Computed values

With r²SCAN + T-matrix and Boltzmann transport, we obtain for chromium substituting for aluminum (Cr_Al) in α-Al2O3 (space group R-3c) (neutral, 3 unpaired electrons, 1e20 defects/cm³) (remark: this method missed its lab check; leaves out scattering by the defect's spin or reorientation) an avg. phonon-defect relaxation rate 1/τ_def (f = 2 THz) of 0.11 ns⁻¹, an avg. phonon-defect relaxation rate 1/τ_def (f = 3 THz) of 0.63 ns⁻¹, an avg. phonon-defect relaxation rate 1/τ_def (f = 4 THz) of 2.2 ns⁻¹, an avg. phonon-defect relaxation rate 1/τ_def (f = 6 THz) of 17 ns⁻¹, an avg. phonon-defect relaxation rate 1/τ_def (f = 8 THz) of 41 ns⁻¹ and an avg. phonon-defect relaxation rate 1/τ_def (f = 12 THz) of 44 ns⁻¹.
With r2SCAN, we obtain for defect complex of an oxygen vacancy and an added nitrogen atom near the a-HfO2/a-InGaZn4O7 heterointerface (2.7 Å into the amorphous InGaZn4O7 from interface 1) (remark: one site in one model; the glass itself may hold the carrier; the same calculation in HSE06 missed its lab check) a 0/-1 CTL referenced to the VBM of amorphous InGaZn4O7 of 1.17 eV.
With ωB97M(2)//PBE0-D3(BJ), we obtain for the gas-phase reaction AsH2(hmds) → AsH + SiMe3(NHSiMe3) (hmds: bis(trimethylsilyl)amido) (remark: not checked against measurements; the products need a change of spin) a ΔH^‡(298 K), single step of 184.3 kJ mol⁻¹.
Calculations on antipolar orthorhombic (Pbca) Hf0.5Zr0.5O2 with Yb on 12.5% of the cation sites and compensating vacancies on 3.12% of the O sites (stress-free, one quasi-random Hf14Zr14Yb4O62 cell) with r²SCAN+rVV10 (remark: not checked against measurements) yield an energy referenced to the polar Pca21 structure of -2.7 meV per formula unit.
Calculations on cyclo[C(CHCH3)CHCHCHCH]_ad + O_ad → cyclo[C(CHCH2)CHCHCHCH]_ad + OH_ad on the (111) surface of Rh with r²SCAN+rVV10//rev-vdW-DF2 (remark: not checked against measurements; the slab's lower magnetic state isn't used) yield a ΔEr (each adsorbed species calculated separately) of 0.05 eV.
Calculations on the ligand transfer F* + AlCl(CH3)2 → CH3* + AlFCl(CH3), which hands CH3 to a top Sc atom (originally bonded to 5 F) on ScF3(100) surface at its five-coordinated site (1.62 nm² cell) with transition-state theory on r²SCAN+rVV10 (remark: this method missed its lab check on barriers; a higher saddle may lie on the way; a lower path may exist; the barrier may be largely the molecule's release from another site; the products lie above the transition state) yield a log10 of the first-order rate constant in s⁻¹ for reaction of the adsorbed reactant at 150 °C of 2.7, a log10 of the first-order rate constant in s⁻¹ for reaction of the adsorbed reactant at 250 °C of 4.3 and a log10 of the first-order rate constant in s⁻¹ for reaction of the adsorbed reactant at 350 °C of 5.4.
With PBEsol, we obtain for barium substituting for gallium (Ba_Ga) in cubic GaAs (charge -1, Ba relaxed off the site) (remark: its small supercell probably lowers the symmetry; from a small supercell, whose images affect the defect strongly; rough, as an atom is too loosely held to be harmonic) a Ba–As bond-stretching force constant k (3 closest As among the neighbours of Ba and of its original site) of 4.7 eV/Å² and a Ba–As stretching force constant for the 4th nearest As among the neighbors of Ba and of its initial site of 4.9 eV/Å².
Calculations on a Ga atom (bonded to 4 O at 1.82 to 1.85 Å) in amorphous oxide with a metal composition of In:Ga:Zn = 1:2:1 (defect-free, quenched sample 2) with r2SCAN (remark: such values missed their lab check; a learned potential made the glass) yield a C_Q (e²qQ/h) of ⁷¹Ga of -5.6 MHz and an asymmetry parameter η of the electric field gradient tensor of 0.82.
Calculations on tetrakis(dimethylamido)hafnium adsorbed on a full inhibitor layer of (dimethylamino)trimethylsilane (bound by SiMe3(NMe2) + H* → SiC3H9* + C2H7N; 2.5 per nm²), less one molecule per cell, on model ruthenium native oxide, disordered RuO2 on Ru(0001), OH density 3.8 per nm² (1.57 nm² cell) with transition-state theory on optB88-vdW//r²SCAN+rVV10 (remark: not checked against measurements; its electronic state is in doubt; one patch of a glass that a learned potential made; with estimated vibrations) yield an Arrhenius activation energy Ea,des for desorption of the intact molecule, T = 250 °C of 1.14 eV, a log10 of the rate constant for non-dissociative desorption in s⁻¹ at 150 °C of 5.5, a log10 of the rate constant for non-dissociative desorption in s⁻¹ at 250 °C of 8.1 and a log10 of the rate constant for non-dissociative desorption in s⁻¹ at 350 °C of 9.9.
With HSE06, we obtain for C on O's site next to interstitial H in monoclinic ZrO2 (space group P21/c) (in its lowest form at each charge) (remark: its two charges lie on unlike sites or axes; not checked against measurements) a transition level ε(1−/1+) measured from the VBM of 2.95 eV, a dε(+1/-1)/dP, referenced to the VBM of 13 meV/GPa and a pressure coefficient of the energy separation from the (+1/-1) level up to the CBM of -17 meV/GPa.
With r²SCAN+rVV10, we obtain for a free-standing (011) film of 12 cation layers cut from polar orthorhombic (Pca21) Hf0.5Zr0.5O2 (polar axis c, Hf and Zr in alternate planes, with 1 × (OH⁻ added on the positive face and H⁺ added on the negative face) per 37 Å² cell) (remark: not checked against measurements) a mean M–(μ_2-O) bond distance on the face with positive bound charge of 1.98 angstrom, an average net atomic charge (Bader) of oxygen with 2 cation neighbors at the polarization's positive face of -1.25 e, a mean M–(μ_3-O) bond distance on the face with positive bound charge of 2.10 angstrom, an average net atomic charge (Bader) of oxygen with 3 cation neighbors at the polarization's positive face of -1.30 e, an average cation–OH bond length for 1-fold coordinated OH on the positive polar surface of 1.93 angstrom and an average QTAIM charge of OH with 1 cation neighbor at the surface with positive polarization charge of -0.63 e.
Calculations on the reaction C5H13O2Si* + H2 → C5H14O2Si + H* at a full inhibitor layer of trimethoxy(propyl)silane (bound by Si(nPr)(OMe)3 → SiC5H13O2* + CH2O* + ½ H2; 2.0 per nm²) on bare (110) face of tungsten (1.48 nm² cell) with RPBE//r²SCAN+rVV10 (remark: r2SCAN+rVV10 missed its lab check on layers' densities and losses; a higher saddle may lie on the way; the reference surface relaxed to a lower form) yield a transition-state energy referenced to the reactants at infinite separation of 0.40 eV and a largest Ea from a path minimum of 0.98 eV.